- CoCuAl₄ in P3m1: vdW-DF-C09 density of states within about 0.4 eV of the Fermi level 0.500 states/eV per atom, spin polarisation near the Fermi level -14.23 %, largest spin moment on one atom 0.555 μB